DFT results

At the PBEsol on r2SCAN+rVV10 geometries level, an oxygen vacancy point defect sitting on the 180° wall between ferroelectric domains, wall plane (100), in the tetragonal phase of BaTiO₃ (a and b constrained to SrTiO₃ substrate values, total defect charge q = +2, defect at x, y, z = (0, 0.5, 0.5) in the non-polar parent phase cell, one per 65 Å² of wall area) (remark: not checked against measurements; uncorrected for its images' field, which can attract the wall) shows a domain-wall binding energy of the defect (positive = bound) of 0.044 eV and an abs(ΔE) between the two domains of 0.000 eV.

At the PBEsol on r2SCAN+rVV10 geometries level, Y on the Zr sublattice paired with a missing O atom at the 180° ferroelectric domain wall on (010) in polar orthorhombic (Pca2₁) ZrO₂ (same sign of tetragonal distortion in both domains, no polar-layer offset, defect of charge +1 at fractional coordinates (0, 0, 0) and (0.25, -0.25, 0.25) of the paraelectric parent, 3-coordinated oxygen site, wall area 54 Å² per defect) (remark: not checked against measurements; the defect's form is only metastable; the wall slides freely from some places; uncorrected for its images' field, which can attract the wall) shows a domain-wall binding energy of the defect (positive = bound) of 0.393 eV.

According to LDA on r2SCAN+rVV10 geometries, tantalum substituted for lithium at the 180° domain wall on the (11-20) plane of LiNbO₃ (space group R3c) (Y domain wall, defect in charge state +4 at fractional (0.25, 0.25, 0.25) of the non-polar rhombohedral parent cell, 82 Å² of wall area per defect) (remark: not checked against measurements; a deeper place may be missing; uncorrected for its images' field, which can attract the wall) has a domain-wall binding energy of the defect (positive = bound) of 0.060 eV.

According to r2SCAN+rVV10, tetragonal PbTiO₃ with Ca replacing Pb at the 180° domain wall on (100) (a and b constrained to SrTiO₃ substrate values, total defect charge q = 0, defect at x, y, z = (0, 0, 0) in the non-polar parent phase cell, one per 65 Å² of wall area) (remark: not checked against measurements) has a domain-wall binding energy of the defect (positive = bound) of -0.002 eV and an abs(ΔE) between the two domains of 0.001 eV.

According to LDA on r2SCAN+rVV10 geometries, B substituting for Al at the 180° domain wall on (21-30) in wurtzite AlN (IDB* wall with one kink per 2.5 unit cells, moving by kink propagation, q = 0, wall area per defect 82 Å²) (remark: not checked against measurements) has a domain-wall binding energy of the defect (positive = bound) of 0.197 eV and an abs(ΔE) between the two domains of 0.001 eV.

According to HSE06 on r2SCAN+rVV10 geometries, Mg_Zn–V_O complex at the 180° (21-30) domain wall in wurtzite ZnO (IDB* model, kink interval 2½ cells, step mechanism: kink motion, charge: 0, sites: (0.333, 0.667, 0) and (0.333, 0.667, -0.5) in nonpolar parent cell coordinates, wall area per defect: 89 Å²) (remark: not checked against measurements) has a domain-wall binding energy of the defect (positive = bound) of 0.105 eV and an abs(ΔE) between the two domains of 0.418 eV.

According to r2SCAN on r2SCAN+rVV10 geometries, a vacancy of oxygen at the 180-degree domain wall on (010) in polar orthorhombic (Pca21) Hf₀.₅Zr₀.₅O₂ (with the tetragonal pattern reversed and the polar layers in register, which is locally Pbca, cations ordered in planes that alternate along c, at +1% biaxial strain across the polar axis, charge +2, defect at (0.25, 0.75, 0.25) of the non-polar parent's cell, 3-fold O site, one defect per 53 Å² of wall) (remark: not checked against measurements; uncorrected for its images' field, which can attract the wall) has a domain-wall binding energy of the defect (positive = bound) of 0.000 eV and an abs(ΔE) between the two domains of 0.000 eV.

At the r2SCAN+rVV10 level, an O–H⁺ bonded proton at the (010)-plane 180° domain wall in Pca2₁ orthorhombic Hf₀.₅Zr₀.₅O₂ (with the tetragonal pattern reversed and the polar layers in register, which is locally Pbca, cations ordered in planes that alternate along c, charge +1, defect at (0.25, 0.75, 0.25) of the non-polar parent's cell, 3-fold O site, one defect per 53 Å² of wall) (remark: not checked against measurements; uncorrected for its images' field, which can attract the wall) shows a domain-wall binding energy of the defect (positive = bound) of 0.017 eV and an abs(ΔE) between the two domains of 0.000 eV.

According to r2SCAN+rVV10, Al in place of Hf paired with a vacancy of O at the 180° domain wall on (010) in polar orthorhombic (Pca21) HfO2 (with the tetragonal pattern kept and the polar layers in register, charge +1, defect at (0, 0, 0) and (0.25, -0.25, -0.25) of the non-polar parent's cell, 3-fold O site, one defect per 53 Å² of wall) (remark: not checked against measurements; uncorrected for its images' field, which can attract the wall) has a domain-wall binding energy of the defect (positive = bound) of 0.340 eV and an abs(ΔE) between the two domains of 0.057 eV.

At the r2SCAN+rVV10 level, a N vacancy at the 180° domain wall on (10-10) in wurtzite AlN (zigzag IDB* wall, defect charge q = +1, A_wall = 93 Å² per defect) (remark: not checked against measurements; uncorrected for its images' field, which can attract the wall) shows a domain-wall binding energy of the defect (positive = bound) of 0.226 eV and an abs(ΔE) between the two domains of 0.000 eV.

According to r2SCAN on r2SCAN+rVV10 geometries, Y substituting for Hf at the 180° domain wall on (100) in ferroelectric orthorhombic (Pca2_1) HfO₂ (with the tetragonal pattern reversed and the polar layers in register, charge -1, defect at (0, 0, 0) of the non-polar parent's cell, one defect per 51 Å² of wall) (remark: not checked against measurements; uncorrected for its images' field, which can attract the wall) has a domain-wall binding energy of the defect (positive = bound) of 0.143 eV and an abs(ΔE) between the two domains of 0.003 eV.

At the HSE06 on r2SCAN+rVV10 geometries level, O substituting for N at the 180° domain wall on (21-30) in wurtzite AlN (IDB*, 1 kink/2½ cells, kinks shift with the DW step, ε_biaxial = -2% ⊥ polar axis, q = +1, 1 defect/81 Å² of DW) (remark: not checked against measurements; uncorrected for its images' field, which can attract the wall) shows a domain-wall binding energy of the defect (positive = bound) of 0.166 eV and an abs(ΔE) between the two domains of 0.000 eV.

At the r2SCAN on r2SCAN+rVV10 geometries level, tetragonal BaTiO₃ with Hf replacing Ti at the 180° domain wall on (100) (a and b constrained to SrTiO₃ substrate values, total defect charge q = 0, defect at x, y, z = (0.5, 0.5, 0.5) in the non-polar parent phase cell, one per 65 Å² of wall area) (remark: not checked against measurements) shows a domain-wall binding energy of the defect (positive = bound) of 0.026 eV and an abs(ΔE) between the two domains of 0.000 eV.

At the r2SCAN+rVV10 level, Ti in place of Al at the 180° domain wall on (10-10) in wurtzite AlN (the zigzag inversion boundary IDB*, charge +1, one defect per 93 Å² of wall) (remark: not checked against measurements; uncorrected for its images' field, which can attract the wall) shows a domain-wall binding energy of the defect (positive = bound) of 0.061 eV and an abs(ΔE) between the two domains of 0.000 eV.

At the r2SCAN+rVV10 level, K in place of Pb at the 180° domain wall on (100) in tetragonal PbTiO3 (with a and b clamped to SrTiO3, charge -1, defect at (0, 0, 0) of the non-polar parent's cell, one defect per 65 Å² of wall) (remark: not checked against measurements; uncorrected for its images' field, which can attract the wall) shows a domain-wall binding energy of the defect (positive = bound) of 0.176 eV and an abs(ΔE) between the two domains of 0.000 eV.

At the LDA on r2SCAN+rVV10 geometries level, Zr substituting for Al at the 180° domain wall on (10-10) in wurtzite AlN (zigzag IDB* wall, defect charge q = +1, A_wall = 93 Å² per defect) (remark: not checked against measurements; uncorrected for its images' field, which can attract the wall) shows a domain-wall binding energy of the defect (positive = bound) of 0.036 eV and an abs(ΔE) between the two domains of 0.000 eV.

At the r2SCAN+rVV10 level, La in place of Hf paired with a vacancy of O at the 180° domain wall on (110) in polar orthorhombic (Pca21) HfO2 (with the tetragonal pattern reversed and the polar layers in register, charge +1, defect at (0, 0, 0) and (0.25, -0.25, 0.25) of the non-polar parent's cell, 3-fold O site, one defect per 73 Å² of wall) (remark: not checked against measurements; the wall slides freely from some places; uncorrected for its images' field, which can attract the wall) shows a domain-wall binding energy of the defect (positive = bound) of 1.121 eV.

At the HSE06 on r2SCAN+rVV10 geometries level, Al in place of Zr at the 180° domain wall on (010) in polar orthorhombic (Pca21) ZrO2 (with the tetragonal pattern kept and the polar layers in register, charge -1, defect at (0, 0, 0) of the non-polar parent's cell, one defect per 54 Å² of wall) (remark: not checked against measurements; the wall slides freely from some places; uncorrected for its images' field, which can attract the wall) shows a domain-wall binding energy of the defect (positive = bound) of 0.421 eV.

According to HSE06 on r2SCAN+rVV10 geometries, Ga substituting for Zn at the 180° domain wall on (11-20) in wurtzite ZnO (defect in the +1 charge state, armchair inversion domain wall, 1 defect/116 Å² of wall) (remark: not checked against measurements; uncorrected for its images' field, which can attract the wall) has a domain-wall binding energy of the defect (positive = bound) of 0.030 eV and an abs(ΔE) between the two domains of 0.004 eV.

According to HSE06 on r2SCAN+rVV10 geometries, Ge substituting for Zr at the 180° domain wall on (010) in ferroelectric orthorhombic (Pca2_1) ZrO₂ (DW type: locally Pbca with tetragonal pattern inverted and no polar-layer offset, charge: 0, defect position in nonpolar parent cell: (0, 0, 0), DW area per defect: 54 Å²) (remark: not checked against measurements) has a domain-wall binding energy of the defect (positive = bound) of -0.003 eV and an abs(ΔE) between the two domains of 0.000 eV.

At the r2SCAN+rVV10 level, an Mg_Ga + O_N complex at the (10-10)-plane 180° domain wall in wurtzite GaN (zigzag 180° wall of IDB* type, supercell charge 0, defect coordinates (0.333, 0.667, 0), (0.333, 0.667, -0.5) in the cell of the non-polar parent, A = 99 Å² per defect) (remark: not checked against measurements) shows a domain-wall binding energy of the defect (positive = bound) of -0.032 eV and an abs(ΔE) between the two domains of 0.467 eV.

According to HSE06 on r2SCAN+rVV10 geometries, a proton bound to O at the 180° domain wall on (11-20) in R3c LiTaO3 (Y domain wall, defect in charge state +1 at fractional (0.25, 0.625, 0.875) of the non-polar rhombohedral parent cell, 81 Å² of wall area per defect) (remark: not checked against measurements; a deeper place may be missing; uncorrected for its images' field, which can attract the wall) has a domain-wall binding energy of the defect (positive = bound) of 0.088 eV.

According to LDA on r2SCAN+rVV10 geometries, Sc substituting for Al at the 180° domain wall on (21-30) in wurtzite AlN (IDB*, 1 kink/2½ cells, kinks shift with the DW step, ε_biaxial = -2% ⊥ polar axis, q = 0, 1 defect/81 Å² of DW) (remark: not checked against measurements) has a domain-wall binding energy of the defect (positive = bound) of 0.031 eV and an abs(ΔE) between the two domains of 0.000 eV.

At the LDA on r2SCAN+rVV10 geometries level, Hf in place of Al at the 180° domain wall on (21-30) in wurtzite AlN (an IDB* with a kink every 2½ cells, whose step moves those kinks, charge +1, one defect per 123 Å² of wall) (remark: not checked against measurements; uncorrected for its images' field, which can attract the wall) shows a domain-wall binding energy of the defect (positive = bound) of 0.062 eV and an abs(ΔE) between the two domains of 0.000 eV.

According to r2SCAN+rVV10, Ta substituting for Hf at the 180° domain wall on (010) in ferroelectric orthorhombic (Pca2_1) HfO₂ (wall without tetragonal-mode reversal or polar-layer shift, one q = +1 defect per 53 Å² of wall, located at (0, 0, 0) in the non-polar parent cell) (remark: not checked against measurements; uncorrected for its images' field, which can attract the wall) has a domain-wall binding energy of the defect (positive = bound) of 0.209 eV and an abs(ΔE) between the two domains of 0.001 eV.

At the LDA on r2SCAN+rVV10 geometries level, the B_Al–Sc_Al defect pair at the (11-20) 180° domain wall in wurtzite AlN (armchair inversion domain boundary, charge state 0, defect pair at (0.333, 0.667, 0) and (-0.333, 0.333, -0.5) in the nonpolar parent cell, wall area 107 Å² per pair) (remark: not checked against measurements) shows a domain-wall binding energy of the defect (positive = bound) of 0.108 eV and an abs(ΔE) between the two domains of 0.089 eV.

At the PBEsol on r2SCAN+rVV10 geometries level, tungsten substituted for niobium at the 180° domain wall on the (11-20) plane of LiNbO₃ (space group R3c) (Y domain wall, defect in charge state +1 at fractional (0, 0, 0) of the non-polar rhombohedral parent cell, 82 Å² of wall area per defect) (remark: not checked against measurements; uncorrected for its images' field, which can attract the wall) shows a domain-wall binding energy of the defect (positive = bound) of 0.002 eV and an abs(ΔE) between the two domains of 0.002 eV.

According to PBEsol on r2SCAN+rVV10 geometries, a Zn vacancy at the 180° domain wall on (21-30) in wurtzite ZnO (IDB* wall with one kink per 2.5 unit cells, moving by kink propagation, q = -2, wall area per defect 89 Å²) (remark: not checked against measurements; uncorrected for its images' field, which can attract the wall) has a domain-wall binding energy of the defect (positive = bound) of 0.340 eV and an abs(ΔE) between the two domains of 0.000 eV.

According to r2SCAN+rVV10, Al substituting for Hf at the 180° domain wall on (100) in ferroelectric orthorhombic (Pca2_1) Hf₀.₅Zr₀.₅O₂ (tetragonal pattern continued through the wall, zero offset of the polar layers, cation order of alternating c planes, one defect (q = -1) per 51 Å² of wall, located at (0, 0, 0) in the cell of the nonpolar parent) (remark: not checked against measurements; the two domains differ here, though by symmetry they shouldn't; the fixed cell favours places midway through a step; uncorrected for its images' field, which can attract the wall) has a domain-wall binding energy of the defect (positive = bound) of -0.038 eV.

At the r2SCAN on r2SCAN+rVV10 geometries level, Mg in place of Al paired with O in place of N at the 180° domain wall on (11-20) in wurtzite AlN (the armchair inversion boundary, charge 0, defect at (0.333, 0.667, 0) and (-0.333, 0.333, 0) of the non-polar parent's cell, one defect per 107 Å² of wall) (remark: not checked against measurements) shows a domain-wall binding energy of the defect (positive = bound) of 0.092 eV and an abs(ΔE) between the two domains of 0.000 eV.

According to r2SCAN+rVV10, F substituting for O at the 180° domain wall on (100) in ferroelectric orthorhombic (Pca2_1) Hf₀.₅Zr₀.₅O₂ (with the tetragonal pattern reversed and the polar layers in register, cations ordered in planes that alternate along c, charge +1, defect at (0.25, 0.75, 0.25) of the non-polar parent's cell, 3-fold O site, one defect per 51 Å² of wall) (remark: not checked against measurements; uncorrected for its images' field, which can attract the wall) has a domain-wall binding energy of the defect (positive = bound) of 0.293 eV and an abs(ΔE) between the two domains of 0.004 eV.

At the r2SCAN+rVV10 level, Mn in place of Ti at the 180° domain wall on (100) in tetragonal BaTiO3 (with a and b clamped to SrTiO3, charge 0, defect at (0.5, 0.5, 0.5) of the non-polar parent's cell, one defect per 65 Å² of wall) (remark: not checked against measurements) shows a domain-wall binding energy of the defect (positive = bound) of 0.010 eV and an abs(ΔE) between the two domains of 0.000 eV.